First-principles data

Within PBEsol, NaH2PO3Te (Cm) (remark: doubtful) is found to have a direction-averaged hole mass mh (harmonic mean) of 1.110 m_e. Within LDA, InAl2GaS6 (R3) is found to have a direction-averaged hole mass mh (harmonic mean) of 0.620 m_e. Within revTPSS, PbSrTi2O6 (P4/mmm) (at 5 GPa) is found to have a direction-averaged hole mass mh (harmonic mean) of 0.478 m_e. Ba1 O2 (Pnma) (under 1.5 GPa) was studied in PBE (remark: doubtful), where its direction-averaged hole mass mh (harmonic mean) equals 2.479 m_e. Within GFN1-xTB (tight binding), Ge2 Si1 (P3m1) (remark: doubtful: the gap is so narrow that the bands may be inverted) is found to have a direction-averaged hole mass mh (harmonic mean) of 0.108 m_e. Within PBEsol, Ba1 Hf1 O6 Sn1 Sr1 (P4₂/mmc) (biaxial ε∥ = -1.5%, (001) plane) (remark: doubtful) is found to have a direction-averaged hole mass mh (harmonic mean) of 1.099 m_e. Within PBE, Hf1 O4 Ti1 (Pmn2₁) (+1.12% [001]/[010] shear strain) (remark: doubtful) is found to have a direction-averaged hole mass mh (harmonic mean) of 4.073 m_e. Within r2SCAN, K2 Nb1 O6 Ta1 (P4mm) (biaxial ε∥ = +1%, (001) plane) (remark: doubtful) is found to have a direction-averaged hole mass mh (harmonic mean) of 1.488 m_e.